DFT results

CdZnNF (P3m1), at 5 GPa
functional: PBEsol
density of states within about 0.2 eV of the Fermi level: 0.124 states/eV per atom

Hf3Se5Te, sheet, -1.6% uniaxial strain along a shortest lattice vector
functional: PBE
ionization energy: 5.19 eV